DFT results

At the DFT-HSE06 level, LaIr2Sn2 in I4/mmm (on the lattice of LaIr2Ga2) shows a bulk modulus B_0 of 254 GPa.
At the DFT-PBEsol level, tetragonal Hf5Se4 in I4/m shows an electronic DOS in a window of about ±0.2 eV centered on the Fermi energy of 0.454 states/eV per atom.